{"compound": "epsilon-ZrH2", "space_group": "I4/mmm, tetragonal", "method": "PBE", "bulk resistivity × MFP, basal plane [10⁻¹⁶ Ω m²]": 20.19, "ρ0 × λ (∥ c) [10⁻¹⁶ Ω m²]": 18.30}